Computed values

When the AlP(0 0 1) surface [P42/mnm] (3.9 Å thick layer) is calculated with WC, the IP is 5.96 eV.
When the (101) surface of AuCu [I41/amd] (10.3 Å film) is calculated with r2SCAN+D3(BJ)-ATM, the γ_surf is 1.71 J m-2.
When Co on the Mg site (CoMg) in MgSiO3 post-perovskite (1 in every 6 substituted) is calculated with HSE06, the lattice parameter a is 2.683 angstrom, the lattice parameter b is 9.136 angstrom, the lattice constant c is 6.643 angstrom, the average of the 8 shortest interatomic distances from the doping site is 2.209 angstrom and the change in average atomic volume is 0.741 %.
When MgLaSn [P63/mmc] is calculated with r2SCAN, the N(E) within ~0.4 eV of EF is 0.310 states/eV per atom.
We ran vdW-DF2 on Ge substituting for S (site 2 of 3) in TiS3 [P21/m] (1 in 24) (remark: doubtful: it includes the strain energy of another functional's geometry) and found that its substitution energy E_sub is 1.27 eV.
When a neutral Mo interstitial in MoPt2Si3 [Pmc21] (24-atom cell) is calculated with TM, the N(E) within ~0.4 eV of EF is 0.304 states/eV per atom.
We ran HSEsol on the ordered Mg0.5Zn0.5Hf2(1 1 0) surface [P4/mmm] (8.9 Å thick layer) and found that its work function φ is 3.90 eV.
When the Mg2Hf2Ti(1 1 0) surface [I4/mmm] (4.2 Å thick layer) is calculated with LDA, the N(E) within ~0.2 eV of EF is 1.161 states/eV per atom.
When AgAuHg2S2 [P-1] is calculated with mBEEF (remark: doubtful: it relaxed to a cell whose proportions differ from the given one's by over 8%), the volume per atom is 27.6 Å3/atom.
When the Ir4Cu(1 0 1) surface [I4/m] (12.8 Å thick layer) is calculated with r2SCAN+SOC (remark: doubtful: it includes the strain energy of another functional's geometry), the γ_surf is 2.93 J m-2.
We ran HSE06 on the Zr3Nb2N5(1 0 0) surface [C2/m] (13.8 Å thick layer) and found that its work function φ is 4.67 eV.
When the Sc4FeRh3(1 0 0) surface [I4/mmm] (6.7 Å thick layer) is calculated with r2SCAN (remark: doubtful), the work function φ is 4.00 eV.
We ran r2SCAN+SOC on a neutral Zn-on-Nb antisite defect (ZnNb) in Nb3Zn [Pm-3n] (32 atoms/cell) and found that its N(E) within ~0.4 eV of EF is 1.050 states/eV per atom.
We ran HSE06 on Sr2CaSe3 [Cmcm] and found that its computed energy band gap is 2.63 eV.
When Gd3Ni3Al2Ga [Amm2] is calculated with PBEsol, the crystal density is 8.063 g/cm^3, the average nearest-neighbor distance is 2.662 angstrom, the lattice parameter a is 3.892 angstrom, the lattice parameter b is 11.89 angstrom, the lattice constant c is 6.867 angstrom and the average distance between Al and its 12 nearest neighbours is 2.903 angstrom.
When Zr on the Hf site (ZrHf) (site 1 of 2) in Hf2TiNbSi8 [Pm] (1 in every 4 substituted) is calculated with rev-vdW-DF2 (remark: doubtful: it includes the strain energy of another functional's geometry), the substitution energy E_sub is -0.16 eV.
When NbW3Mo2 [Imma] is calculated with MS0, the N(E) within ~0.4 eV of EF is 0.450 states/eV per atom.
We ran PBEsol on a (110)-oriented film of Ta5Mo4Co (approximately 9 Å thick, with Ru on the outermost Co sites) and found that its magnetic moment is 0.04 μB/atom.
We ran LDA on the Ni8Te(0 0 1) surface [I4/mmm] (7.2 Å thick layer) (remark: doubtful: it includes the strain energy of another functional's geometry) and found that its γ_surf is 2.54 J m-2.
When a neutral vacancy on the Zr sublattice (VZr) in ScZrTiAl [P4/nmm] (32 atoms/cell) is calculated with PBEsol, the N(E) within ~0.4 eV of EF is 1.099 states/eV per atom.
When Mg on the Au site (Mg_Au) in A15 V3Au [Pm-3n] (1 in every 8 substituted) is calculated with HSE06, the substitution energy E_sub is 1.39 eV.
We ran r2SCAN on a neutral Br vacancy (site 2 of 2) in Fr4AuBr3 [Cmmm] (32-atom cell) and found that its total magnetic moment per cell is 1 Bohr magnetons and its largest on-site spin moment is 0.022 Bohr magnetons.
When SrS3 [Aea2] is calculated with LDA, the volume per atom is 23.0 Å3/atom.
We ran HSE06 on a neutral Ga-on-Al antisite defect (GaAl) (site 1 of 4) in Ga2Al4P3As3 [Pmm2] (24-atom supercell, referenced to the pure elements) (remark: doubtful: it includes the strain energy of another functional's geometry) and found that its formation energy E_f is 0.37 eV.
When a neutral vacancy on the Rh sublattice (VRh) (5-fold site) in BaRh6Ge4 [P-6m2] (33-atom supercell, referenced to the pure elements) is calculated with HSE06 (remark: doubtful: it includes the strain energy of another functional's geometry), the formation energy E_f is 2.35 eV.
When Hf on the Sc site (HfSc) in Sc2CrSbO8 [Cmmm] (1 in every 8 substituted) is calculated with r2SCAN+rVV10, the substitution energy E_sub is -1.74 eV.
When the Y2NiAs2(11-20) surface [P63/mmc] (8.1 Å thick layer) is calculated with PBEsol, the electron affinity χ is 3.70 eV.
When Al on the In site (AlIn) (next to 3 Co, 3 Cu and 3 In) in CoCuIn2 [P6/mmm] (1 in every 18 substituted) is calculated with PBEsol, the N(E) within ~0.4 eV of EF is 0.705 states/eV per atom, the DOS spin polarization near EF is -50.09 %, the total magnetic moment per cell is 8.834 Bohr magnetons and the largest on-site spin moment is 1.018 Bohr magnetons.
When an atomically thin sheet of SiTe [C2] (N = 3 layers) is calculated with r2SCAN+rVV10, the computed energy band gap is 0.58 eV. In the lab, bulk SiTe (amorphous) shows an optical gap of 1.24 eV (mobility edge to mobility edge transition, pump-probe reflectivity).
When Pb on the In site (PbIn) (next to 2 P and 2 Te) in AgIn3P2Te2 [P-4m2] (1 in every 12 substituted) is calculated with LDA (remark: doubtful: it includes the strain energy of another functional's geometry), the substitution energy E_sub is 1.13 eV.
When Pb4TeSO10 [Cm] is calculated with MACE-MPA-0 (machine-learned potential), the formation energy from the elements is -1.38 eV/atom.
When Zn substituting for Ga in RhPtGa4 [P4/mmm] (1 in 16) is calculated with PBEsol, the substitution energy E_sub is 0.37 eV.